DFT results

formula  space group  method  remark  ΔH$_{f}$ [eV per atom]
HfWO4  I41md  DFT-PBEsol  -  -2.6
MgCd$_{3}$Zn$_{2}$Te$_{6}$  Cm  DFT (LDA)  doubtful: it includes the strain energy of another functional's geometry  -0.3
CaPtAuAl$_{2}$  P4/nmm  DFT-HSE06  doubtful: it includes the strain energy of another functional's geometry  -0.9
Hf$_{2}$Se$_{3}$  P2$_{1}$/m  DFT-HSE06  doubtful: it includes the strain energy of another functional's geometry  -1.4